Calculated properties

At the r2SCAN+rVV10 level, β-Si3N4(0001) with 6.0 F and 6.0 NH per nm², after adsorbing 2.7 HF per nm² (1.50 nm² cell) (remark: a rebuilt layer, which a real surface needn't reach) shows a Bader charge state (average net charge) of newly added F attached to 1 Si of -0.87 e and an average F–Si distance for added F with 1 bonded Si neighbours of 1.615 Å.

At the r2SCAN+rVV10 level, the AlN(0001) surface with 3/4 ML NH2 and 1/4 ML NH3 atop Al, after substitution of F for 3.0 NH2 per nm² (lateral cell area of 1.00 nm²) (remark: the polar slab has an unscreened field) shows a Bader charge state (average net charge) of newly added F attached to 1 Al of -0.90 e and an average F–Al distance for added F with 1 bonded Al neighbours of 1.710 Å.

According to r2SCAN+rVV10, the GaN(0001) surface precovered with 3/4 ML OH and 1/4 ML H2O atop Ga, with 3.8 HF per nm² then adsorbed (lateral cell area of 1.05 nm²) (remark: a rebuilt layer, which a real surface needn't reach; the polar slab has an unscreened field; the starting surface has a lower form) has a Bader charge state (average net charge) of newly added F attached to 1 Ga of -0.77 e and an average F–Ga distance for added F with 1 bonded Ga neighbours of 1.821 Å.

According to r2SCAN+rVV10, bare Mo(110) following nitrogen adsorption, 10.7 × 10¹⁴ cm⁻² N added (lateral cell area of 0.84 nm²) (remark: a rebuilt layer, which a real surface needn't reach) has a Bader charge state (average net charge) of newly added N attached to 3 Mo of -1.26 e and an average N–Mo distance for added N with 3 bonded Mo neighbours of 1.964 Å.

At the r2SCAN+rVV10 level, Si(111) with a full top-site H termination (one H per top Si atom) after adsorbing 5.2 HCl per nm² (lateral cell area of 1.15 nm²) (remark: a rebuilt layer, which a real surface needn't reach) shows a Bader charge state (average net charge) of newly added Cl attached to 1 Si of -0.77 e and an average Cl–Si distance for added Cl with 1 bonded Si neighbours of 2.058 Å.

According to r2SCAN+rVV10, bare Al(100) following fluorine adsorption, 3.1 × 10¹⁴ cm⁻² F added (lateral cell area of 1.27 nm²) (remark: a rebuilt layer, which a real surface needn't reach) has a mean q_Bader of added F (bound to 2 Al, at least one of them > 0.6 Å above the F) of -0.97 e and a d_avg(F–Al) for introduced F bound to 2 Al (the highest of them more than 0.6 Å above that F) of 1.861 Å.

At the r2SCAN+rVV10 level, initially bare wurtzite ZnO(10-10) with 1.5 × 10¹⁴ O cm⁻² each replaced by 2 F (lateral cell area of 1.34 nm²) shows a Bader charge state (average net charge) of newly added F attached to 3 Zn of -0.78 e and an average F–Zn distance for added F with 3 bonded Zn neighbours of 2.039 Å.

According to r2SCAN+rVV10, the (0001) face of α-quartz SiO2 with 9.7 geminal silanols per nm², after 3.5 OH per nm² were substituted by Cl (lateral cell area of 1.44 nm²) has a Bader charge state (average net charge) of newly added Cl attached to 1 Si of -0.78 e and an average Cl–Si distance for added Cl with 1 bonded Si neighbours of 2.027 Å.